DFT results

Task: estimate the r2SCAN result for a Zn atom (bonded to 4 O; 3.36 Å from the defect) at an O vacancy (charge +2; the missing O was bonded to 2 Ga and 1 Zn; nearest metals Zn at 2.8 Å, Ga at 2.9 Å, Ga at 3.0 Å, Zn at 3.0 Å and Ga at 3.3 Å) in amorphous Ga-Zn oxide (Ga:Zn = 1:2) (remark: not checked against measurements; a learned potential made the glass; includes a lasting rearrangement of the glass; without the cell's charged background, about 0.2 eV higher per unit of positive charge; with the core hole its sign may differ).
Answer: Zn 1s XPS binding energy shift (initial-state approximation) referenced to the mean of all Zn sites in the defect-free film -0.48 eV and initial-state Zn 1s core-level shift (CLS) from the same atom's binding energy in the pristine structure 0.07 eV